First-principles data

Compound & System & Method & Remark & Transition-state Ru–O distance (reacting atoms) [Å] & Transition-state Ru–Cu distance (reacting atoms) [Å] & Transition-state O–Cu distance (reacting atoms) [Å] \\
\hline
bare Cu(111) & reaction RuO4 → RuO3* + O* at a full inhibitor layer of isopropanol (bound by iPrOH → C3H7O* + ½ H2; 3.4 per nm²), 1.48 nm² cell & r2SCAN+rVV10 & the inhibitors move aside, over an unknown barrier & 2.47 & 2.86 & 1.95 \\